Computed values

Compound & Space group & System & Method & Remark & Result & lab value \\
\hline
(11-20)-oriented AuCa2O2Br surface & R-3m & 5.7-Å-thick slab & WC & - & IP 3.9 eV & - \\
CaAu4Ag2 & I4/mmm & (101) surface, 8.5 Å film & PBEsol & - & workfunction 4.7 eV & - \\
(010)-oriented AlV3 surface & Cmmm & 6.4-Å-thick slab & r2SCAN & - & avg. NN distance rNN 2.539 Å; vertical distance between the film's topmost and bottommost nuclei 4.507 Å; closest atom–atom distance 2.463 Å & - \\
(110)-oriented Au3RhHf2 surface & P4mm & 4.9-Å-thick slab & r²SCAN+SOC & - & workfunction 4.5 eV & - \\
chalcopyrite copper aluminum selenide & I-42d & titanium dopant on a copper site (Ti(Cu)), 1 out of 10 & PBEsol & doubtful: the moment doesn't fit the electron count, so bands are partly filled on this k-mesh & net spin magnetisation per cell 2.75 Bohr magnetons; largest on-site spin moment 1.584 Bohr magnetons & - \\
cobalt diselenide & C2/m & - & r2SCAN & - & formation enthalpy -0.3 eV atom⁻¹ & CoSe2 (Pa-3): formation enthalpy = -92.5 kJ/mol (298.15 K, from cell measurements at 343 to 431 K, electrochemical cell) \\
(100)-oriented marcasite-type osmium ditelluride surface & - & 21.1-Å-thick slab & r2SCAN & - & workfunction 4.6 eV & - \\
(11-20)-oriented AlGa3P3Sb surface & R3m & 9.9-Å-thick slab & mBEEF & - & IP 5.2 eV & - \\
Cs2MoOF5 & I4mm & - & SevenNet-l3i5+D3(BJ) (machine-learned potential) & - & elastic stiffness coefficient c44 4.60 GPa; Poisson's ratio (Hill) 0.347; aggregate compressional wave velocity VP 2.215 km/s; speed of sound (shear waves, polycrystal) 1.071 km/s; elastic Debye temperature θD 128.6 K & - \\
SnGe5Te6 & Cm & neutral tellurium interstitial (Te(i)), 36-atom supercell, elemental reference states & MS2 & doubtful: it includes the strain energy of another functional's geometry & formation energy 1.6 eV & - \\
(11-20)-oriented SnNb4C2P surface & P-6m2 & 4.9-Å-thick slab & PBEsol & - & surface energy γ 2.4 J m⁻² & - \\
RhRb3H6 & Fm-3m & - & r2SCAN & - & formation enthalpy -0.4 eV atom⁻¹ & - \\
stannite HgCu2SiTe4 & - & - & r2SCAN & - & a 6.156 Å; cell length c 11.83 Å & a = 6.092, c = 11.831 Å (tetragonal) \\
CuScOS & R-3m & - & r²SCAN+D3(BJ)-ATM & - & calculated largest spacing between adjacent energy levels near the Fermi level 1.408 eV; calculated occupied-unoccupied gap 1.408 eV & - \\
GaInZn & P4/nmm & - & PBEsol & - & volume per atom 19 Å³/atom & - \\
beta-MoGe2 & I4/mmm & Lu substituting for Mo, 1 in 9 & rev-vdW-DF2 & doubtful: it includes the strain energy of another functional's geometry & ΔE_sub -0.4 eV & - \\